DFT (LDA) run on tetragonal Mg2SnGeP4 (I-4, No. 82) finished: formation energy = -0.30 eV per atom
DFT (PBEsol) run on K3AuC14 (P2) finished: formation energy = 0.01 eV per atom
vdW-DF-cx run on ThAlSiC2 (P3m1) finished: formation energy = -0.17 eV per atom
hybrid DFT (HSE06) run on rhombohedral PbTiO3 (R3m, No. 160) finished: formation energy = -2.35 eV per atom [expt.: PbTiO3 (macedonite, P4mm): formation enthalpy = -1198.7 kJ/mol (298.15 K)]
rev-vdW-DF2 run on rhombohedral InSCl (R-3m, No. 166) finished: formation energy = -0.89 eV per atom
r2SCAN+rVV10 run on monoclinic SrGe2Se3 (Cm, No. 8) finished: formation energy = -0.84 eV per atom
r2SCAN+rVV10 run on CsSeCN (R3m) finished: formation energy = -0.38 eV per atom
r2SCAN+rVV10 run on Na3AgBr4 (Pm-3m) finished: formation energy = -1.45 eV per atom
DFT (PBEsol) run on tetragonal LaNi2Sb2 (P4/nmm, No. 129) finished: formation energy = -0.73 eV per atom
r2SCAN+rVV10 run on monoclinic ZrBr2 (C2/m, No. 12) finished: formation energy = -1.50 eV per atom [expt.: ZrBr2 (trigonal): formation enthalpy = -404.6 kJ/mol, or -1.398 eV/atom (298 K)]
r2SCAN+rVV10 run on monoclinic CsIn4AlTe8 (C2/m, No. 12) finished: formation energy = -0.55 eV per atom
r2SCAN+rVV10 run on monoclinic YBr4O(ClO2) (Pc, No. 7) finished: formation energy = -0.93 eV per atom
r2SCAN+rVV10 run on tetragonal AgAuF4 (P4/mbm, No. 127) finished: formation energy = -1.28 eV per atom
DFT (r2SCAN) run on Y3Ge5 (Fdd2) finished: formation energy = -0.77 eV per atom
DFT (PBE) run on tetragonal BaMg2Pt2 (I4/mmm, No. 139) finished: formation energy = -0.77 eV per atom
DFT (r2SCAN) run on low-temperature monoclinic BaBiO3 (P21/c, No. 14) finished: formation energy = -2.00 eV per atom
r2SCAN+U+rVV10 run on orthorhombic Ag2MnCl4 (Cmmm, No. 65) finished: formation energy = -1.04 eV per atom
DFT (r2SCAN) run on rhombohedral CsTaO3 (R3m, No. 160) finished: formation energy = -2.65 eV per atom
r2SCAN+rVV10 run on monoclinic Cd7In2Te10 (C2, No. 5) finished: formation energy = -0.48 eV per atom
DFT (PBEsol) run on tetragonal SrMgPd (P4/nmm, No. 129) finished: formation energy = -0.51 eV per atom
r2SCAN+rVV10 run on monoclinic PbBiTe4 (P2/m, No. 10) finished: formation energy = -0.12 eV per atom
DFT (r2SCAN) run on Ni3Si (Pm-3m) finished: formation energy = -0.44 eV per atom [expt.: formation enthalpy = -149 kJ/mol (298 K)]
DFT (r2SCAN) run on hexagonal Hf2Zr3Ir3S (P63/mcm, No. 193) finished: formation energy = -1.07 eV per atom
DFT (r2SCAN) run on Tl5Se4 (P-3m1) finished: formation energy = -0.37 eV per atom
r2SCAN+rVV10 run on orthorhombic NdAsTe (Pnma, No. 62) finished: formation energy = -1.45 eV per atom
DFT (r2SCAN) run on CsK3AuSb (Cmcm) finished: formation energy = -0.45 eV per atom
r2SCAN+rVV10 run on KAsF6 (R-3m) finished: formation energy = -2.68 eV per atom
DFT (r2SCAN) run on rock-salt RbF (Fm-3m, No. 225) finished: formation energy = -2.87 eV per atom [expt.: formation enthalpy = -557.7 kJ/mol (B1, 298.15 K)]
DFT (r2SCAN) run on orthorhombic LiAg2Sb (Cmcm, No. 63) finished: formation energy = -0.20 eV per atom
DFT (r2SCAN) run on orthorhombic Ta2Ni3S8 (Pbam, No. 55) finished: formation energy = -0.87 eV per atom
DFT (PBE) run on Tl2YSbS4 (P2/m) finished: formation energy = -0.93 eV per atom
DFT (PBEsol) run on cubic NbRu2Zn (Fm-3m, No. 225) finished: formation energy = -0.24 eV per atom